Calculations on a sheet of Ge2SSe with PBE0@PBE yield an ionization potential (IP) of 4.79 eV.

Calculations on a sheet of PtTe2 with PBE yield an ionization potential (IP) of 4.77 eV.

With PBE, we obtain for a 2D sheet of BiInBr6 (+4.8% biaxial strain in its plane) an ionization potential (IP) of 7.26 eV.

Calculations on a 2D sheet of HfZrSe4 with HSE06 yield an ionization potential (IP) of 5.97 eV.

Calculations on a 2D sheet of hafnium diselenide (HfSe2) (+2% biaxial strain in its plane) with PBEsol yield an ionization potential (IP) of 5.66 eV.

With revTPSS, we obtain for a sheet of WMoS4 an ionization potential (IP) of 5.83 eV.

With HSE06@PBE, we obtain for a 2D sheet of indium(I) chloride (InCl) an ionization potential (IP) of 5.79 eV.

With LDA, we obtain for a 2D sheet of ZrPtS3Se (remark: doubtful) an ionization potential (IP) of 6.21 eV.

With PBEsol, we obtain for a sheet of Sn2Ge2Se5S3 (+1.2% biaxial strain in its plane) (remark: doubtful) an ionization potential (IP) of 6.13 eV.

Calculations on a 2D sheet of boron phosphide (BP) with HSE06 yield an ionization potential (IP) of 5.40 eV.

Calculations on a sheet of Ge4NH4Cl with PBE (remark: doubtful) yield an ionization potential (IP) of 4.42 eV.

Calculations on a 2D sheet of Sc2SeTe2 with PBE yield an ionization potential (IP) of 5.29 eV.

With PBEsol, we obtain for a 2D sheet of TiSn2Se6 (+3% uniaxial strain along a shortest lattice vector, other dimensions held) an ionization potential (IP) of 5.84 eV.

Calculations on a 2D sheet of CdSb2SnS6 with PBEsol yield an ionization potential (IP) of 5.66 eV.

Calculations on a 2D sheet of AsSbSeTe2 with PBE yield an ionization potential (IP) of 4.95 eV.

With PBE, we obtain for a 2D sheet of Hg2CrO4 (on the lattice of Hg2MoO4) (remark: doubtful) an ionization potential (IP) of 7.37 eV.

With PBE, we obtain for a 2D sheet of HfTiSe4 (+4% uniaxial strain along a shortest lattice vector, other dimensions held) an ionization potential (IP) of 5.34 eV.

Calculations on a sheet of In4Se3S (+1% biaxial strain in its plane) with PBE (remark: doubtful) yield an ionization potential (IP) of 5.93 eV.

Calculations on a 2D sheet of WSTe (-0.5% biaxial strain in its plane) with PBE (remark: doubtful) yield an ionization potential (IP) of 4.32 eV.

Calculations on a 2D sheet of MoSTe (+3% biaxial strain in its plane) with LDA (remark: doubtful) yield an ionization potential (IP) of 4.39 eV.

Calculations on a sheet of GaS with HSE06@PBE yield an ionization potential (IP) of 6.80 eV.

Calculations on a sheet of PbSnI4 with PBE yield an ionization potential (IP) of 6.07 eV.

With r2SCAN, we obtain for a sheet of GeSn2S3Se3 (remark: doubtful) an ionization potential (IP) of 6.57 eV.

With HSE06@PBE, we obtain for a 2D sheet of tungsten disulfide (WS2) an ionization potential (IP) of 5.88 eV.